Crystal	System	Theory	Remark	Infrared intensity (per cell, field normal to the surface) [km/mol]
α-cristobalite SiO2(101) with 4.9 single silanols per nm²	band of the antisymmetric Si-C stretch of CH3 bonded to Si (mixed with the rock of CH3 bonded to Si; skeletal bend at Si bonded to two C and two O; one mode per cell) at the reacting site after the step O-H* + SiMe3(OMe) → O-SiMe2(OMe)* + CH4, 1.6 nm² cell	rev-vdW-DF2	not checked against measurements; the product may have lower forms	5.4